First-principles data

1. RuIr3Zn12 (P-6m2), (0001) slab: the study of adsorption in HSE06+D4 (starting from r2SCAN's structures) carbon adsorption energy E_ads at the HSE06-D4 level 3.65 eV